| compound | space group | system | method | remark | surface formation energy [J m-2] |
|---|---|---|---|---|---|
| (110) tetragonal Ti₄AuIn₃ surface | P4/mmm, tetragonal | 4.2 Å film | HISS | doubtful: it includes the strain energy of another functional's geometry | 1.51 |
| (110) tetragonal CrNi₅Zn₄ surface | P4/mmm, tetragonal | 7.3 Å film | HSEsol | doubtful: it includes the strain energy of another functional's geometry | 1.99 |
| (110) cubic YRuRhSn surface | F4̄3m, cubic | 4.6 Å film | r2SCAN meta-GGA | - | 1.27 |
| (001) monoclinic YNiAu surface | P2₁/c, monoclinic | 13.7 Å film | rMS-RPBEl | doubtful: it includes the strain energy of another functional's geometry | 1.40 |
| LaNiGe | P4/nmm | (100) surface, 6.3 Å film | MACE-MPA-0 (machine-learned potential) | - | 0.89 |
| (010) orthorhombic UCdO₄ surface | Cmmm, orthorhombic | 7.1 Å film | SOGGA | doubtful: it includes the strain energy of another functional's geometry | 0.29 |
| (100) tetragonal YMn₂Ge₂ surface | I4/mmm, tetragonal | 3.9 Å film | r2SCAN meta-GGA | doubtful | 1.41 |
| (100) monoclinic SrZn₂Sn₂ surface | P2₁/m, monoclinic | 9.4 Å film | r2SCAN+rVV10 | - | 0.77 |
| Zr2WGe2 | P4/mbm | (100) surface, 6.8 Å film | r2SCAN meta-GGA | - | 2.38 |
| La2CoPtGe4 | Amm2 | (010) surface, 8.6 Å film | DFT (PBEsol) | - | 1.34 |
| (101) tetragonal MnGaSi surface | I4/mmm, tetragonal | 8.7 Å film | r2SCAN+rVV10 | doubtful | 1.61 |
| (112̄0) rhombohedral CdHg₂Zn₂Se₅ surface | R3m, rhombohedral | 4.2 Å film | PET-MAD-S 1.6 (machine-learned potential) | - | 0.24 |